DFT results

When Ti diffusion along the symmetrical [1-10] tilt boundary (Σ = 3, (112) boundary plane) in body-centred cubic W is calculated with r2SCAN (remark: this method missed its lab check), the Ti–V pair migration energy along [1-10] (W sites) is 1.85 eV and the Ti–V pair migration energy along [11-1] (W sites) is 1.79 eV.